Computed values

## Sc-Ag-Au-Al compound Sc₂AgAuAl₂ in P3
rMS-RPBEl results
remark: doubtful: it includes the strain energy of another functional's geometry
energy of mixing from ScAuAl and ScAgAl in the P-62c structure: 2.388 meV/atom

## Sc-Ag-Au-Al compound Sc₃AgAu₂Al₃ in P31c
DFT-HSE06 results
remark: doubtful
energy of mixing from ScAuAl and ScAgAl in the P-62c structure: -1.551 meV/atom